Crystal	System	Method	Remark	Binding energy per atom against isolated adatoms (positive if bound) [eV]	Energy to detach one atom as an isolated adatom [eV]
Cu 2-mer on Si(111) with a complete CH3 termination of one CH3 on every top Si atom	lowest form found, unreacted with the surface	DFT-PBEsol	the same calculation in r2SCAN+rVV10 missed its lab check; an atom lies within the surface; may include a change of the surface itself; includes the cost of raising sunken adatoms to the surface	-1.05	-2.09